Computed values

Within BEEF-vdW, SnZnNb₄C₂ (P6̄m2, no. 187) (remark: doubtful: it includes the strain energy of another functional's geometry) is found to have an enthalpy of formation of -0.4 eV atom⁻¹.
Within MACE-MPA-0 (machine-learned potential), NiPtCoFe (Pmmm, no. 47) is found to have an enthalpy of formation of -0.1 eV atom⁻¹.